Crystal; Symmetry; System; Method; Calculated bandgap [eV]
monoclinic Sr5MgS6; C2/m; -; HISS; 3.98
Pd10ZnAg; C2/m; -; optB86b-vdW; 0.00
tetragonal zircon BiVO4; -; (001) in-plane biaxial strain of -0.8%; LMBJ; 3.03
orthorhombic KTlSSe; I2_12_12_1; -; HSE06; 1.58